First-principles data

CrFe2Pd (Fm-3m) by PBEsol (remark: not the ground state; doubtful) -> electronic DOS in a window of about ±0.2 eV centered on the Fermi energy 1.985 states/eV per atom, ⟨vF⟩ 1.739 10⁵ m/s, spin polarisation in the vicinity of the Fermi level -30.31 %, C11 21.47 GPa, C12 190.3 GPa, C44 59.62 GPa
silver orthothiophosphate (#31) by PBEsol -> direction-averaged hole mass mh (harmonic mean) 0.776 m0